At the MACE-MPA-0 (machine-learned potential) level, AlInSe₃ (C2/m) shows a volume of 25.2 Å³ per atom.